Simulation summary

## Fe5Ni3 (Cmmm)
r2SCAN results
shear modulus: 76.7 GPa
Young's modulus: 202 GPa
Poisson ratio: 0.31
density: 8.26 g/cm³
hydrostatic bulk modulus: 179 GPa
universal anisotropy index: 2.7

## NbPd4In (C2/m)
r2SCAN results
shear modulus: 53.2 GPa
Young's modulus: 145 GPa
Poisson ratio: 0.36
density: 10.9 g/cm³
hydrostatic bulk modulus: 172 GPa
universal anisotropy index: 1.6

## GaInO6Zn3 (Cm)
r2SCAN results
shear modulus: 52.2 GPa
Young's modulus: 141 GPa
Poisson ratio: 0.36
density: 6.11 g/cm³
hydrostatic bulk modulus: 162 GPa
universal anisotropy index: 0.05

## CuHfPd2 (I4/mmm)
r2SCAN results
shear modulus: 68.1 GPa
Young's modulus: 181 GPa
Poisson ratio: 0.33
density: 12.4 g/cm³
hydrostatic bulk modulus: 181 GPa
universal anisotropy index: 0.94